First-principles data

Ba2Eu2SbAsO (I4mm) / r²SCAN+rVV10 / modulus of the Eu atomic spin moment with SO coupling: 6.60 μ_B / spin contribution to the total magnetic moment with SOC: 13.92 μB per formula unit
K2GaNpCl6 (R3) / r²SCAN+U / modulus of the Np atomic spin moment with SO coupling: 3.57 μ_B / spin contribution to the total magnetic moment with SOC: 3.88 μB per formula unit
K2AgU2Se6 (C2/m) / r²SCAN+rVV10 / modulus of the U atomic spin moment with SO coupling: 1.54 μ_B / spin contribution to the total magnetic moment with SOC: 2.83 μB per formula unit
Tl2PaPuS4 (P2/m) / r²SCAN+rVV10 / modulus of the Pa atomic spin moment with SO coupling: 0.92 μ_B / modulus of the Pu atomic spin moment with SO coupling: 4.73 μ_B
Fe5CoIr6 (C2/m) / r2SCAN / modulus of the Fe atomic spin moment with SO coupling: 3.15 μ_B / modulus of the Co atomic spin moment with SO coupling: 2.28 μ_B / spin contribution to the total magnetic moment with SOC: 0.38 μB per formula unit
CsCl-type ThBi / r²SCAN+rVV10 / modulus of the Th atomic spin moment with SO coupling: 0.35 μ_B / spin contribution to the total magnetic moment with SOC: 0.69 μB per formula unit
Ca2EuI6 (C2/m) / r²SCAN+rVV10 / modulus of the Eu atomic spin moment with SO coupling: 6.90 μ_B / spin contribution to the total magnetic moment with SOC: 6.98 μB per formula unit
Na2AcCrH8 (P-3m1) / r2SCAN / modulus of the Cr atomic spin moment with SO coupling: 2.03 μ_B
CrPd14Bi (P4/mmm) / r2SCAN / modulus of the Cr atomic spin moment with SO coupling: 3.42 μ_B / spin contribution to the total magnetic moment with SOC: 2.98 μB per formula unit
Sr3UZr2N6 (C2/m) / r2SCAN / modulus of the U atomic spin moment with SO coupling: 0.81 μ_B
Co2Ir (C2/m) / r2SCAN / modulus of the Co atomic spin moment with SO coupling: 2.10 μ_B / modulus of the Ir atomic spin moment with SO coupling: 0.78 μ_B / spin contribution to the total magnetic moment with SOC: 4.81 μB per formula unit
W2Mn4Al3C3 (C2/c) / r2SCAN / modulus of the Mn atomic spin moment with SO coupling: 2.67 μ_B
KNpGeO5 (C2/c) / r2SCAN / modulus of the Np atomic spin moment with SO coupling: 1.67 μ_B
CoTeSe (P213) / r2SCAN / modulus of the Co atomic spin moment with SO coupling: 1.14 μ_B / spin contribution to the total magnetic moment with SOC: 1.00 μB per formula unit
La3CrWO6S3 (P63/m) / r2SCAN / modulus of the Cr atomic spin moment with SO coupling: 2.54 μ_B
Na3AgPu2S6 (C2/m) / r2SCAN / modulus of the Pu atomic spin moment with SO coupling: 3.85 μ_B / spin contribution to the total magnetic moment with SOC: 7.73 μB per formula unit
FePuF6 (P-1) / r²SCAN+U / modulus of the Fe atomic spin moment with SO coupling: 3.66 μ_B / modulus of the Pu atomic spin moment with SO coupling: 3.59 μ_B / spin contribution to the total magnetic moment with SOC: 0.15 μB per formula unit
FeCuSb4 (P2/m) / r2SCAN / modulus of the Fe atomic spin moment with SO coupling: 1.95 μ_B
HfCoIrIn (F-43m) / r2SCAN / modulus of the Co atomic spin moment with SO coupling: 1.57 μ_B
Ti6Pd5Au (Cmmm) / r2SCAN / modulus of the Ti atomic spin moment with SO coupling: 0.68 μ_B
Li3PaU2S6 (C2/m) / r2SCAN / modulus of the Pa atomic spin moment with SO coupling: 0.98 μ_B / modulus of the U atomic spin moment with SO coupling: 2.33 μ_B
NaTlTcBr6 (P-31c) / r²SCAN+rVV10 / modulus of the Tc atomic spin moment with SO coupling: 2.18 μ_B
RbZnPuF6 (Imma) / r2SCAN / modulus of the Pu atomic spin moment with SO coupling: 4.27 μ_B / spin contribution to the total magnetic moment with SOC: 4.86 μB per formula unit
TlCrGe2Cl8 (P-3) / r²SCAN+U+rVV10 / modulus of the Cr atomic spin moment with SO coupling: 2.71 μ_B / spin contribution to the total magnetic moment with SOC: 3.00 μB per formula unit
Li4MnTaO6 (C2) / r²SCAN+U / modulus of the Mn atomic spin moment with SO coupling: 3.31 μ_B / spin contribution to the total magnetic moment with SOC: 4.00 μB per formula unit
Co2ZnSn (Fm-3m) / r2SCAN / modulus of the Co atomic spin moment with SO coupling: 0.91 μ_B
RbPt(SO4)2 (P-1) / r2SCAN / modulus of the Pt atomic spin moment with SO coupling: 0.31 μ_B
Na2Cr2PaS6 (C2/m) / r2SCAN / modulus of the Cr atomic spin moment with SO coupling: 3.03 μ_B / modulus of the Pa atomic spin moment with SO coupling: 0.38 μ_B / spin contribution to the total magnetic moment with SOC: 6.94 μB per formula unit
Li2Ba2US5 (C2/m) / r2SCAN / modulus of the U atomic spin moment with SO coupling: 1.79 μ_B
RbTlWCl6 (P-31c) / r²SCAN+U+rVV10 / modulus of the W atomic spin moment with SO coupling: 1.22 μ_B
BiCdPuO6 (P-31c) / r²SCAN+U / modulus of the Pu atomic spin moment with SO coupling: 1.17 μ_B
Ag3UI2Cl6 (C2/m) / r²SCAN+U / modulus of the U atomic spin moment with SO coupling: 1.05 μ_B / spin contribution to the total magnetic moment with SOC: 0.93 μB per formula unit